{"formula": "CoSc6Te5", "sg": "C2/m", "xc": "r²SCAN+rVV10", "average Bader volume of Co [Å³]": 28.9, "average Bader volume of Sc [Å³]": 12.4, "average Bader volume of Te [Å³]": 38.4}
{"formula": "Zr5Rh4Zn", "sg": "P4/mmm", "xc": "r2SCAN", "average Bader volume of Zr [Å³]": 14.1, "average Bader volume of Rh [Å³]": 22.0, "average Bader volume of Zn [Å³]": 19.2}
{"formula": "Pd5HgP", "sg": "P4/mmm", "xc": "r2SCAN", "average Bader volume of Pd [Å³]": 15.9, "average Bader volume of Hg [Å³]": 17.7, "average Bader volume of P [Å³]": 12.2}
{"formula": "Zn2Al7", "sg": "P-31m", "xc": "r2SCAN", "average Bader volume of Zn [Å³]": 16.8, "average Bader volume of Al [Å³]": 15.4}
{"formula": "BaIrO3", "sg": "Cmcm", "xc": "r2SCAN", "average Bader volume of Ba [Å³]": 20.3, "average Bader volume of Ir [Å³]": 12.8, "average Bader volume of O [Å³]": 11.5}
{"formula": "Sc8P3Te4S", "sg": "R-3m", "xc": "r2SCAN", "average Bader volume of Sc [Å³]": 11.5, "average Bader volume of P [Å³]": 28.7, "average Bader volume of Te [Å³]": 35.9, "average Bader volume of S [Å³]": 26.7}
{"formula": "Ba2VSe4", "sg": "P2_1/m", "xc": "r²SCAN+rVV10", "average Bader volume of Ba [Å³]": 27.6, "average Bader volume of V [Å³]": 11.2, "average Bader volume of Se [Å³]": 36.1}
{"formula": "BaMgSiS4", "sg": "P2_1/m", "xc": "r2SCAN", "average Bader volume of Ba [Å³]": 27.1, "average Bader volume of Mg [Å³]": 6.4, "average Bader volume of Si [Å³]": 5.5, "average Bader volume of S [Å³]": 32.0}
{"formula": "Sr2YCoO6", "sg": "I4/mmm", "xc": "r²SCAN+U", "average Bader volume of Sr [Å³]": 16.6, "average Bader volume of Y [Å³]": 11.3, "average Bader volume of Co [Å³]": 6.2, "average Bader volume of O [Å³]": 13.1}
{"formula": "MnFeAlSi", "sg": "Pmmm", "xc": "r2SCAN", "average Bader volume of Mn [Å³]": 12.1, "average Bader volume of Fe [Å³]": 13.4, "average Bader volume of Al [Å³]": 6.0, "average Bader volume of Si [Å³]": 17.8}
{"formula": "AsSe", "sg": "P2_12_12_1", "xc": "r²SCAN+rVV10", "average Bader volume of As [Å³]": 24.0, "average Bader volume of Se [Å³]": 31.3}
{"formula": "Tl2AgNp2Se6", "sg": "P-1", "xc": "r²SCAN+rVV10", "average Bader volume of Tl [Å³]": 30.9, "average Bader volume of Ag [Å³]": 19.9, "average Bader volume of Np [Å³]": 20.2, "average Bader volume of Se [Å³]": 33.2}
{"formula": "Np4PuS10", "sg": "I4/m", "xc": "r2SCAN", "average Bader volume of Np [Å³]": 18.6, "average Bader volume of Pu [Å³]": 18.5, "average Bader volume of S [Å³]": 24.9}
{"formula": "Cs2NaRh3F12", "sg": "R-3m", "xc": "r2SCAN", "average Bader volume of Cs [Å³]": 38.4, "average Bader volume of Na [Å³]": 7.7, "average Bader volume of Rh [Å³]": 12.2, "average Bader volume of F [Å³]": 14.6}
{"formula": "HfZrPt2Sn2", "sg": "Pm", "xc": "r2SCAN", "average Bader volume of Hf [Å³]": 14.7, "average Bader volume of Zr [Å³]": 14.8, "average Bader volume of Pt [Å³]": 26.9, "average Bader volume of Sn [Å³]": 22.7}
{"formula": "La8CoIn3", "sg": "P6_3mc", "xc": "r2SCAN", "average Bader volume of La [Å³]": 28.1, "average Bader volume of Co [Å³]": 27.4, "average Bader volume of In [Å³]": 41.1}
{"formula": "NiSnOS", "sg": "P-1", "xc": "r2SCAN", "average Bader volume of Ni [Å³]": 10.8, "average Bader volume of Sn [Å³]": 21.4, "average Bader volume of O [Å³]": 13.3, "average Bader volume of S [Å³]": 21.6}
{"formula": "Pt6ZnIn", "sg": "P4/mmm", "xc": "r2SCAN", "average Bader volume of Pt [Å³]": 16.9, "average Bader volume of Zn [Å³]": 9.8, "average Bader volume of In [Å³]": 12.6}
{"formula": "Zr3TiZn8", "sg": "P3m1", "xc": "r2SCAN", "average Bader volume of Zr [Å³]": 16.6, "average Bader volume of Ti [Å³]": 13.7, "average Bader volume of Zn [Å³]": 16.3}
{"formula": "LiI·H2O", "sg": "Pmma", "xc": "r²SCAN+rVV10", "average Bader volume of Li [Å³]": 3.7, "average Bader volume of O [Å³]": 18.1, "average Bader volume of H [Å³]": 2.5, "average Bader volume of I [Å³]": 48.8}
{"formula": "U2AsON", "sg": "P3m1", "xc": "r2SCAN", "average Bader volume of U [Å³]": 18.6, "average Bader volume of As [Å³]": 26.4, "average Bader volume of O [Å³]": 11.6, "average Bader volume of N [Å³]": 13.8}
{"formula": "Nd2TeO6", "sg": "P2_12_12_1", "xc": "r2SCAN", "average Bader volume of Nd [Å³]": 16.8, "average Bader volume of Te [Å³]": 8.5, "average Bader volume of O [Å³]": 14.7}
{"formula": "C28H32N2O4S4", "sg": "P-1", "xc": "r²SCAN+rVV10", "average Bader volume of C [Å³]": 9.8, "average Bader volume of H [Å³]": 6.4, "average Bader volume of O [Å³]": 19.6, "average Bader volume of N [Å³]": 11.0, "average Bader volume of S [Å³]": 16.0}
{"formula": "BiCuO3", "sg": "Pnma", "xc": "r2SCAN", "average Bader volume of Bi [Å³]": 20.6, "average Bader volume of Cu [Å³]": 10.5, "average Bader volume of O [Å³]": 13.7}